Q: What does transition-state theory on r2SCAN+rVV10 give for the reaction OH* + MeSH → SMe* + H2O (MeSH = methanethiol) on amorphous SiO₂ with 4.1×10¹⁴ OH/cm² (1.45 nm² surface unit cell, gas-phase pressure of 10 Pa) (remark: not checked against measurements; one patch of a glass that a learned potential made; the reference surface relaxed to a lower form; the slab has a lower form)?
A: The Arrhenius activation energy of desorption of the gaseous product (250 °C) is 0.33 eV, the log10 of the prefactor of desorption of the gaseous product in s⁻¹ (250 °C) is 15.1 and the log10 of the rate constant of desorption of the gaseous product in s⁻¹ (250 °C) is 11.9.

Q: What does PBEsol ΔSCF on r2SCAN+rVV10 geometries give for a C atom (in C3H8AlO2; bonded to 3 H and C; one of 2 alike) of the adsorbed product of the step O-AlMe(OiPr)* + H2O → O-Al(OH)(OiPr)* + CH4 (earlier: AlMe2(OiPr) monomer binds at O-H and loses Me as CH4) on a-InGaZnO₄ with OH coverage of 6.9 nm⁻² (adsorption density 0.86 nm⁻²) (remark: its lab check passed, but had no case like this; one small patch, and a learned potential made the glass; the surface is metastable, as it has a lower form; the product may have lower forms)?
A: The core-level C 1s binding energy (from the vacuum level of the adsorbate-free surface, calibrated to one measured line) is 289.68 eV.

Q: What does LAK on r2SCAN geometries give for an O atom (bonded to 4 In; 2.99 Å from the defect) at an O vacancy (charge 0; the missing O was bonded to 3 In and 1 Zn; nearest metals In at 1.8 Å, Zn at 1.8 Å, In at 2.5 Å, In at 3.1 Å and Zn at 3.6 Å) in amorphous indium gallium zinc oxide with an atomic ratio of In:Ga:Zn = 4:2:3 (remark: such values missed their lab check; a learned potential made the glass)?
A: The quadrupole coupling C_Q of ¹⁷O is -3.04 MHz.

Task: estimate the ωB97X-D3(BJ) result for the gas-phase reaction MoOF4 + SiH(OSiH3)3 → MoO(Si(OSiH3)3)F3 + HF (second reactant: a molecular model of a hydride; surface modeled: silica).
Answer: reaction entropy at 298 K and 1 bar -24.4 J/(mol K) and zero-point contribution to the reaction enthalpy -2.2 kJ/mol

Task: estimate the r2SCAN on r2SCAN+rVV10 geometries result for fluorine substituting for nitrogen at the 180-degree domain wall on (101̄0) in wurtzite GaN (IDB* zigzag wall, q = +2, 99 Å² of wall per defect) (remark: not checked against measurements; uncorrected for its images' field, which can attract the wall).
Answer: binding energy to the wall (positive if they attract) 0.353 eV and size of its energy difference between the two domains 0.000 eV

Q: What does PBEsol on HSE06 geometries give for the N self-interstitial in 2H-AlN (charge +2, spin 1/2, about C1 symmetry, nucleus: Al with 4 N at 1.82 to 1.93 Å, 1.93 Å from the atom with the most spin) (remark: the isotropic part lacks core polarization)?
A: The isotropic ²⁷Al hyperfine coupling a is 12.3 MHz and the axial ²⁷Al hyperfine coupling b (A∥ = a + 2b) is 3.36 MHz.

Q: What does r2SCAN+rVV10 give for the etch step *IrBr2 + *Br → IrBr3(g) (the Ir is an adatom, and takes Br from the terrace) on Ir(111) + 3.9 Br nm⁻² (terrace) (simulation cell with a 1.02 nm² cross-section parallel to the surface) (remark: the open-shell product is less sure)?
A: The zero-point correction to the reaction energy (to the separated products) is -0.02 eV.

Q: What does B2GP-PLYP-D3(BJ)//ωB97X-D3(BJ) give for the gas-phase dissociative ionization e⁻ + SnMeCl → SnCl⁺ + CH3 + 2 e⁻ (remark: not checked against measurements)?
A: The thermochemical threshold energy at 0 K is 9.45 eV.